amorphous HfO<sub>2</sub> film on amorphous In<sub>3</sub>GaZn<sub>2</sub>O<sub>8</sub>, O vacancy (charge 0; 0.4 Å into the amorphous HfO2 from the interface; nearest its centre are Zn at 1.7 Å, In at 1.9 Å and Hf at 2.3 Å) in a stack | PBEsol on HSE06 geometries (remark: atoms' shifts narrowly missed their lab check; one small model of the interface) | initial-state O 1s binding-energy shift caused by the defect (one atom 3.5 Å from the defect's centre): -0.07 eV | initial-state O 1s binding-energy shift caused by the defect (one atom 3.7 Å from the defect's centre): -0.25 eV | initial-state Zn 2p binding-energy shift caused by the defect (one atom 3.7 Å from the defect's centre): -0.07 eV | initial-state O 1s binding-energy shift caused by the defect (one atom 3.8 Å from the defect's centre): -0.31 eV | initial-state O 1s binding-energy shift caused by the defect (one atom 3.9 Å from the defect's centre): -0.15 eV
IrSi (space group Pnma, no. 62), Ar at a vacancy trap on the Si sublattice | RPBE on rescaled r2SCAN geometries (remark: not checked against measurements; the small cell strains the interstitial, raising its energy) | log10 of the vacancies per host atom needed to trap half of the Ar (100 °C): -40.1 | log10 of the vacancies per host atom needed to trap half of the Ar (400 °C): -22.4 | log10 of the vacancies per host atom needed to trap half of the Ar (800 °C): -14.2
Si vacancy near the interface of SiO<sub>2</sub> on the (1-100) face of 4H-SiC, 1.1 Å from interface 2 inside the 4H-SiC, coordinated by 3 C and 1 O | DFT (r2SCAN) (remark: one site in one model; the defect moves or rebonds away from this site; the same calculation in HSE06 missed its lab check) | transition level above valence band of 4H-SiC (+2/+1): 0.94 eV | transition level above valence band of 4H-SiC (+1/0): 1.43 eV
a single Au adatom on Mo(110) under 1.5% of biaxial compression | r2SCAN+rVV10 | distance to the nearest Mo atom (at the easiest hop's saddle): 2.63 Å | height above the clean surface's outermost atom (at the easiest hop's saddle): 2.22 Å | Bader charge (at the easiest hop's saddle): -0.52 e | magnitude of its Hirshfeld spin moment (at the easiest hop's saddle): 0.00 μB
α-cristobalite SiO<sub>2</sub> cut along the (101) plane and hydroxylated to 4.9 Q³ Si–OH groups per nm², etch step H(g) → H (on the site's own Si), with the surface's Si-C parted (the first reaction of H• near the Si-O back bond of (*CH2)2(*O)SiF; CH2 in place of two of the site's O neighbours), supercell cross-section 1.63 nm² | transition-state theory on r2SCAN+rVV10 (remark: this method missed its lab check on barriers; another bond may react more easily; semilocal DFT tends to lower or remove radicals' barriers) | log10 of the rate of crossing the barrier in s⁻¹ (from the gas at 1 Torr, per free site, 25 °C): -6.1 | log10 of the rate of crossing the barrier in s⁻¹ (from the gas at 1 Torr, per free site, 250 °C): -1.5 | log10 of the rate of crossing the barrier in s⁻¹ (from the gas at 1 Torr, per free site, 600 °C): 1.0 | log10 of the rate constant of crossing the barrier in s⁻¹ (from the adsorbed state, 25 °C): -1.2
a-In-Ga-O (cation ratio In:Ga = 2:1), H atom (of a hydroxyl; nearest O at 0.970 and 2.38 Å; its O has Ga at 2.00 Å (which has 5 O), In at 2.30 Å (6 O), In at 2.50 Å (5 O)) at interstitial H (charge -1; as a hydroxyl; nearest metals Ga at 2.4 Å, In at 2.7 Å, In at 2.8 Å, Ga at 2.8 Å and In at 3.0 Å) | DFT (r2SCAN) (remark: such values missed their lab check, which had only other elements; a learned potential made the glass; it may ionize in a larger cell; metals trap two of the electrons, and in HSE06 such forms are almost never as stable as charge +1) | quadrupole coupling C_Q of ²H: 0.292 MHz | field-gradient asymmetry η: 0.03
NiSi2 (space group Fm-3m), Ag migration by the vacancy mechanism, on Si's site, paired with a vacancy of Si | DFT (r2SCAN) | Bader charge of Ag (at the transition state): -0.15 e | magnetic moment of Ag (at the transition state): 0 μB | relaxation volume (at the transition state): -3.2 Å³ | shortest Ag-Ni distance (at the transition state): 2.51 Å | shortest Ag-Si distance (at the transition state): 2.63 Å
a-InGaZnO (In:Ga:Zn = 2:1:1), O vacancy (charge +1; the missing O was bonded to 2 In, 1 Ga and 1 Zn; nearest metals Ga at 2.2 Å, Zn at 2.2 Å, In at 2.4 Å, In at 2.7 Å and In at 3.2 Å) | hybrid DFT (HSE06) (remark: not checked against measurements; a learned potential made the glass) | energy relative to the mean of the two neighbouring charge states (positive if this form is never stable): 0.73 eV
rearranged form of amorphous HfO2 with F, then modified (added HF: 1.7 per nm²), recoil ejection of HfF5 from the surface, 10.25 eV recoil along the outward surface normal applied to HfF<sub>5</sub> as a unit, bridging ligands included, 1 Hf-O and 4 F-Hf surface bonds, Hf 1.84 Å beneath the topmost atom, 1.19 nm² supercell, T = 0 K, single MD trajectory, fragment taken as the kicked atoms with any ligands carried along, less any that detached | r2SCAN molecular dynamics (remark: may be off, as the trajectory didn't conserve energy well; a learned potential made the glass) | rise of the departing fragment (at 20.8 fs): 0.53 Å | rise of the departing fragment (at 43.3 fs): 1.02 Å | rise of the departing fragment (at 71.8 fs): 1.51 Å | rise of the departing fragment (at 103.3 fs): 2.01 Å | rise of the departing fragment (at 140.8 fs): 2.51 Å | rise of the departing fragment (at 184.3 fs): 3.14 Å
rutile SnO2 (space group P42/mnm), vanadium (V, which isn't a vacancy) on Sn's site, in its lowest form at each charge | DFT (r2SCAN) (remark: the supercell may bias an open shell's anisotropy; not checked against measurements) | slope of the formation energy with tensile biaxial strain in the (001) plane (charge -1, Fermi level at the valence band top): 35 meV/% | slope of the formation energy with tensile strain under uniaxial stress along [100] (charge -1, Fermi level at the valence band top): 7 meV/%
entrance-channel complex of the protolysis VCl<sub>4</sub>(g) + HN(CH<sub>3</sub>)<sub>2</sub>(g) → V(N(CH<sub>3</sub>)<sub>2</sub>)Cl<sub>3</sub>(g) + HCl(g), in the doublet electronic state | PW6B95-D3(BJ)//ωB97X-D3(BJ) (remark: not checked against measurements) | enthalpy at 298 K relative to the separated reactants: -84.2 kJ/mol
a-InGaZnO (In:Ga:Zn = 2:1:2), Zn atom (with a share of the trapped electrons; neighbours O at 2.10, 2.13, 2.15 and 2.27 Å; nearest metal Ga at 2.61 Å; 1.92 Å from the defect) at an O vacancy (charge 0; the missing O was bonded to 2 Ga and 1 Zn; nearest metals Ga at 1.3 Å, Zn at 1.9 Å, Ga at 2.7 Å, Zn at 2.8 Å and In at 3.4 Å) | r2SCAN ΔSCF (remark: not checked against measurements; a learned potential made the glass; includes a lasting rearrangement of the glass) | core-level Zn 2p binding-energy shift (relative to its element's mean in the defect-free film): -0.10 eV
IrAl (CsCl prototype), Σ5 (310)[001] symmetric tilt GB, S on Ir site, one solute per 0.85 nm² of boundary area | DFT (r2SCAN) (remark: not checked against measurements; the solute relaxes over 1 Å off that site) | segregation energy from a substitutional site in bulk IrAl (negative if bound) (most stable site): -1.89 eV
interstitial oxygen near the interface between amorphous HfO<sub>2</sub> and the underlying amorphous InGaZnO<sub>4</sub>, 5.9 Å inside amorphous InGaZnO<sub>4</sub> from interface 2, coordinated by 1 In, 1 O and 1 Zn in the 0 charge state and by 1 Ga, 1 In and 1 Zn in the -2 state | hybrid DFT (HSE06) (remark: one site in one model; the glass itself may hold the carrier; its depth differs with its charge; this method missed its lab check) | transition level above valence band of amorphous InGaZnO4 (0/-2): 1.89 eV | transition level below conduction band of amorphous InGaZnO4 (0/-2): 0.73 eV | transition level above valence band of amorphous HfO2 (0/-2): 1.33 eV | transition level below conduction band of amorphous HfO2 (0/-2): 4.22 eV
θ-Al2O3 (space group C2/m), Ga on Al's site next to a vacancy of Al, charge -2, spin 1/2, on the Al site with 4 O at a mean 1.77 Å and the Al site with 4 O at a mean 1.77 Å, about C1 symmetry, nucleus: Al with 6 O at 1.84 to 1.97 Å, part of the defect, 3.54 Å from the atom with the most spin | DD-PBE0 on HSE06 geometries | quadrupole coupling eQVzz/h of ²⁷Al: 5.73 MHz | net spin on the atom (in its Voronoi cell): 0.000 electrons
a-InGaZnO (In:Ga:Zn = 5:1:3), metal with a share of the trapped electrons at interstitial H (charge -1; with two electrons trapped on metals) | DFT (r2SCAN) (remark: such values missed their lab check; a learned potential made the glass; most sites may ionize in a larger cell; most sites include a lasting rearrangement of the glass; most sites are probably less stable than at charge +1) | size of the quadrupole coupling C_Q of ⁶⁷Zn (mean over 7 sites where that is Zn): 17.8 MHz | size of the quadrupole coupling C_Q of ⁶⁷Zn (lowest of 7 sites where that is Zn): 10.2 MHz | size of the quadrupole coupling C_Q of ⁶⁷Zn (highest of 7 sites where that is Zn): 22.8 MHz | scatter (1σ) of the size of the quadrupole coupling C_Q of ⁶⁷Zn (over 7 sites where that is Zn): 5.3 MHz